crystal; symmetry; case; functional; result
PbSn; Fm-3m; keeping the SnSb lattice; DFT-PBEsol; "mean nearest-neighbour distance 3.046 Å; ⟨d⟩ from the Pb site to its 6 NNs 3.046 Å"
Hf3S4Se2; -; sheet, isotropic in-plane strain of -1.5%; DFT-PBE; IP 5.8 eV
GeO6Si2; C222; (001) biaxial strain, ε = +0.8%; HSE06@PBE; calculated energy band gap 6.5 eV
Ba2CaS6W; I4/m; (100) biaxial strain, ε = +1%; CHGNet 0.3.0+D3(BJ) (machine-learned potential); "strain energy E_s 0.703 meV/atom; mean in-plane stress σ_∥ (positive = tensile) 0.461 GPa"